compound & system & theory & remark & result \\
\hline
F-terminated α-quartz SiO$_2$(0001) (9.7 F/nm²) & etch step (*O)2SiF2 + CHF3(g) → (*O)SiF3 + *OCHF2 (CHF3 breaking the Si-O back bond), in-plane cell area of 1.44 nm² & r²SCAN+rVV10 & - & Si-F distance at the transition state (a bond that the reaction forms) 1.66 Å; O-C distance at the transition state (a bond that the reaction forms) 2.27 Å; scissile F–C bond length in the transition structure 2.48 angstrom; scissile Si–O bond length in the transition structure 1.74 angstrom \\
(100)-oriented Si$_{0.5}$Ge$_{0.5}$ with a 2×1 surface whose dimer atoms each carry one H & etch step (*Ge)(*GeH)(*Si)SiH + HF(g) → (*Ge)(*GeH)SiHF + *SiH (HF breaking the Si-Si back bond), 1.22 nm² surface cell, reaction at Si breaking its 2.36 Å bond, initial-state bond distances 1.49 Å (H), 2.36 Å (Si), 2.40 Å (Ge) and 2.45 Å (Ge) & r²SCAN+rVV10 & one random arrangement of the alloy & Si-F distance at the transition state (a bond that the reaction forms) 2.01 Å; Si-H distance at the transition state (a bond that the reaction forms) 1.69 Å; scissile F–H bond length in the transition structure 1.33 angstrom; TS bond distance of the Si–Si bond cleaved in the reaction 2.67 angstrom; lower bound on the imaginary frequency of the transition state 843 cm^-1 \\
dimer-reconstructed Si(100)-(2×1) surface with each dimer atom capped by one H & etch step (*Si)2(*SiH)SiH + HF(g) + NH3(g) → (*Si)2(*SiH)SiF + H2(g) + NH3(g) (HF replacing H, with NH3 as the proton's relay), cell area 1.18 nm² & r²SCAN+rVV10 & the saddle covers only a later part of the step & interatomic Si-F distance in the activated complex (bond made by the reaction) 1.65 angstrom; interatomic N-H distance in the activated complex (bond made by the reaction) 1.02 angstrom; H-H distance at the transition state (a bond that the reaction forms) 1.05 Å; F-H separation at the saddle point (bond broken in the reaction) 2.76 angstrom; N-H separation at the saddle point (bond broken in the reaction) 1.26 angstrom; Si-H separation at the saddle point (bond broken in the reaction) 1.75 angstrom \\
β-Si3N4(0001) with 6.0 NH2 and 6.0 NH per nm² & etch step (*N)2(*NH)Si(NH2) + SF4(g) → (*N)2(*NH)SiF + SF3(NH2)(g) (SF4 replacing NH2), 1.50 nm² cell & r²SCAN+rVV10 & - & interatomic Si-F distance in the activated complex (bond made by the reaction) 2.00 angstrom; interatomic N-S distance in the activated complex (bond made by the reaction) 1.78 angstrom; F-S separation at the saddle point (bond broken in the reaction) 2.22 angstrom; Si-N separation at the saddle point (bond broken in the reaction) 1.86 angstrom; lower bound on the imaginary frequency of the transition state 185 cm^-1 \\